Computed values

| Formula | Space group | Functional | Calculated largest gap near EF [eV] | Calculated electronic gap between occupied and empty levels [eV] |
|---|---|---|---|---|
| BaCa3Zn2N4 | Amm2 | mBJ | 1.278 | 1.278 |